Simulation summary

When a Ga atom (bonded to 3 N at 1.88 to 1.89 Å; 2.4 Å from the defect's centre; 1.2 Å into the GaN from the interface at the Ga face (0001) of GaN) at an O vacancy (charge +2; 1.1 Å into the amorphous Al2O3 from the interface at the Ga face (0001) of GaN) in a stack of Al2O3 on GaN(0001) is calculated with PBEsol ΔSCF on HSE06 geometries (remark: atoms' shifts narrowly missed their lab check; one small model of the interface; the glass has partly ordered; includes a wider rearrangement of the stack), the core-level Ga 2p binding-energy shift (relative to the same atom without the defect) is 1.00 eV, the initial-state part of the Ga 2p shift (relative to the same atom without the defect) is 1.24 eV and the final-state (screening) part of the Ga 2p shift (relative to the same atom without the defect) is -0.24 eV. When SiHMe3 adsorbed on bare rutile SnO2(110) (molecular adsorption, coverage 0.78 nm⁻²) is calculated with HSE06-D3//r2SCAN+rVV10 (remark: not checked against measurements; depends on the slab's thickness; at best metastable, as a reacted form is lower in r2SCAN+rVV10), the adsorption energy (negative if bound) is -1.42 eV. When Be on Al's site at the Al core of the 30° Shockley partial in AlAs (space group F-43m) (Burgers vector 1/6⟨112⟩, line along ⟨110⟩, glide plane (111), core structure: glide set, with its core atoms paired along the line, one defect per 16.1 Å of line) is calculated with r2SCAN, the distance from Be to its nearest atom (in the bulk, charge -1) is 2.31 Å and the Löwdin charge of Be (in the bulk, charge -1) is 1.38 e. We ran HSE06 on Bi on the Al site in α-Al2O3 (space group R-3c, rhombohedral) (charge +1, spin 1/2, about C3 symmetry, nucleus: O with 4 Al at 1.83 to 2.00 Å, 4.2 Å from the atom with the most spin, mean of 3 alike) (remark: the sign means little, as η is near 1) and found that its quadrupole coupling eQVzz/h of ¹⁷O is -2.10 MHz and its field-gradient asymmetry η is 0.98. We ran LAK on r2SCAN geometries on a Zn atom (bonded to 4 O and 1 H; to 4 O without the defect; 1.85 Å from the defect) at interstitial H (charge -1; as H on metal; nearest metals Ga at 1.6 Å, Zn at 1.9 Å, Ga at 3.0 Å, Ga at 3.2 Å and Ga at 3.2 Å) in amorphous Ga-Zn oxide (Ga:Zn = 5:1) (remark: such values missed their lab check; a learned potential made the glass; usually not the lowest form at this charge) and found that its quadrupole coupling C_Q of ⁶⁷Zn is -13.6 MHz. We ran RPBE on r2SCAN geometries on Au_Ti in cubic TiRu (space group Pm-3m, No. 221) (rich limits from the elemental reference phases or the onset of spontaneous vacancy formation, neglecting secondary compound phases) (remark: not checked against measurements; may not be converged with the cell's size) and found that its solution energy (Ru-rich, Au from bulk Au) is 0.66 eV and its solution energy (Ti-rich, Au from bulk Au) is 2.14 eV. We ran r2SCAN on HSE06 geometries on Ru_Zr in monoclinic ZrO2 (charge -1, spin 1/2, about C1 symmetry, nucleus: O with 1 Ru at 2.00 Å and 2 Zr at 2.05 to 2.08 Å, 2.0 Å from the atom with the most spin) and found that its quadrupole coupling eQVzz/h of ¹⁷O is -3.54 MHz and its net spin on the atom (in its Voronoi cell) is 0.024 electrons. We ran optB88-vdW//rev-vdW-DF2 on SiH4 adsorbed on Ru(10-15) precovered with 1.8 acac per nm² (1.69 nm² cell, acac: acetylacetonate) (remark: the same calculation in rev-vdW-DF2 missed its lab check on clean surfaces; an adsorbed state may be short-lived; it may split as it lands) and found that its adsorption energy (negative if bound) is -2.79 eV.